Task: estimate the rev-vdW-DF2 result for CHC adsorbed on Ni(111).
Answer: minimum adsorbate–surface C–Ni distance 1.81 Å, C–C bond length in the adsorbate 1.36 Å and C-H bond length of the adsorbed species 1.10 Å